Task: estimate the DFT-PBEsol result for W3TaHf4Si4 (I-42m, tetragonal) (remark: without LO-TO splitting).
Answer: maximum zone-center phonon frequency (no LO-TO splitting) 376 cm-1

Q: What does DFT (r2SCAN) give for Sn2YAg (P4/mmm, tetragonal) (at the lattice parameters of MgYSn2) (remark: without LO-TO splitting)?
A: The maximum zone-center phonon frequency (no LO-TO splitting) is 173 cm-1.

Task: estimate the DFT (LDA) result for PdPtCa2 (Fm-3m, cubic).
Answer: formation energy per atom -0.8 eV atom⁻¹

Q: What does MACE-MPA-0 (machine-learned potential) give for ThLi2K2O4 (C2/m, monoclinic)?
A: The K_0 is 45 GPa.